Calculated properties

Compound  Space group  Case  Theory  Result
Ag₆GeSO₈  #141  -  MACE-MPA-0 (machine-learned potential)  formation energy -0.88 eV per atom
CoTa  #51  on the lattice of TaIr  r²SCAN+rVV10  density of states within about 0.4 eV of the Fermi level 1.060 states/eV per atom